According to DFT-r2SCAN, As16S17 in No. 1 has a formation energy from the elements of -0.15 eV/atom.
As measured, TiO2 (P42/mnm) has a density of 4.24 g/cm³ (rutile, specific gravity) and a cohesive energy of 458 kcal/mol (rutile). At the DFT-r2SCAN level, rutile titania shows a mass density of 4.25 g/cm^3 and an E_coh per atom of 6.76 eV/atom.
At the r²SCAN+rVV10 level, ZnInAsSe in No. 160 shows a mass density of 5.44 g/cm^3, a signed distance to the hull of all other phases (positive above) of 49 meV per atom and an E_coh per atom of 3.07 eV/atom.
According to derived from r²SCAN and from the RPA on formation and cohesion (on r²SCAN's orbitals), K2NaGaP2 in Ibam has a RPA formation energy minus that of the density functional of 0.013 eV/atom.
At the DFT-r2SCAN level, a trinickel silicide(20-21) slab in No. 194 (ISPIN = 1) shows an electron work function of 4.94 eV.
At the DFT-r2SCAN level, a ZrZn2Sn(221) slab in No. 123 shows a surface energy γ of 1.15 J/m^2.
According to DFT-r2SCAN, the (11-21) surface of MgTa2N3 in P63/mcm has a surface energy γ of 2.64 J/m^2.
According to DFT-r2SCAN, CaMn3V4O12 in No. 204 has an average volume per atom of 10.0 Å³ per atom.
According to DFT-r2SCAN, HfNb2Mo in No. 71 has a total magnetic moment per atom of 0.00 μB per atom.
According to DFT-HSE06, Zn2V3O8 in No. 186 has a calculated band gap Eg of 2.38 eV.
According to r²SCAN+U+rVV10, TaO(PO4) in P212121 (no spin) has a calculated direct band gap of 4.09 eV.
According to derived from r²SCAN and from AFQMC on cohesion (with the RPA's size correction), NaCaP in F-43m has a volume-normalised AFQMC cohesive energy of 0.12 eV/Å³.
According to DFT-PBEsol, MoCrAl2B2 in No. 38 has a shear elastic modulus of 145 GPa and a Young's modulus E of 353 GPa.
According to DFT-r2SCAN, a Fe8Co2Ga(101) slab in No. 12 has an electron work function of 3.89 eV.
According to r²SCAN+rVV10, a Sr3TlN(21-30) slab in No. 194 has a surface energy γ of 0.63 J/m^2.
At the r²SCAN+DMFT at 600 K level, LiNiO2 in C2/m shows a magnetic-ion contribution to the states at the poorer edge of that gap of 0.00 %.
According to r²SCAN+rVV10, Cs2K4Co2O5 in No. 136 has a mass density of 3.90 g/cm^3, a signed distance to the hull of all other phases (positive above) of -9 meV per atom and an E_coh per atom of 3.66 eV/atom.
According to DFT-r2SCAN, MgSc2S4 in Fd-3m has a bulk modulus B of 76 GPa.
According to DFT-r2SCAN, Sr3RuO6 in R-3 has a formation energy from the elements of -2.31 eV/atom.
At the DFT-r2SCAN level, ScMo2O6 in No. 14 shows an average volume per atom of 11.3 Å³ per atom.
At the DFT-r2SCAN level, β-silver metavanadate in No. 8 shows a formation energy from the elements of -1.85 eV/atom.
According to DFT-r2SCAN, HfSbTe in No. 71 has a total magnetic moment per atom of 0.00 μB per atom.
At the DFT-r2SCAN level, a ruthenium tetraboride(120) slab in No. 59 shows a surface energy γ of 2.42 J/m^2.
At the DFT-r2SCAN level, pyrochlore iridate Y2Ir2O7 shows a total magnetic moment per atom of 0.18 μB per atom.